Calculated properties

The (001) facet of Ni2B in Pnma (9.3 Å film) was studied in MS1 (remark: doubtful: it includes the strain energy of another functional's geometry), where its surface energy equals 2.44 J/m2.
A (11-20)-oriented film of Zr3C (about 8 Å thick, with Ti for the outermost Zr) was studied in HSE, where its density of states within about 0.2 eV of the Fermi level equals 0.723 states/eV per atom.
ZrTiV2Mo4N8 in C2/m was studied in r²SCAN, where its density of states within about 0.4 eV of the Fermi level equals 0.432 states/eV per atom and its energy of mixing from ZrVMo2N4 and TiVMo2N4 in the P2/m structure equals 6.270 meV/atom.
A neutral As vacancy (site 1 of 5) in B6As5Sb in Pm (48-atom cell, from the pure elements) was studied in r²SCAN+D3(BJ)-ATM (remark: doubtful: it includes the strain energy of another functional's geometry), where its defect formation energy equals 5.87 eV.
Ca2ScCuO6 in Fm-3m was studied in GGA-PBEsol, where its volume equals 11.3 Å³/atom.
Neutral antisite Sn on the Se sublattice (SnSe) (next to 1 Pd and 2 Sn) in PdSnSe4 in C2/m (36-atom cell) was studied in r²SCAN+D3(BJ), where its mean outward shift of the defect site's first shell of neighbours equals 0.094 Å and its largest shift of a host atom equals 0.213 Å.
Within HSE, the (100) facet of Ti2WB2 in P4/mbm (12.0 Å film) (remark: doubtful: it includes the strain energy of another functional's geometry) is found to have a surface energy of 3.66 J/m2.
N-site F (FN) (site 1 of 2) in Mg3N2 in Ia-3 (1 in 16) was studied in PBEsol+D3(BJ) (remark: doubtful: it includes the strain energy of another functional's geometry), where its substitution energy equals -0.99 eV.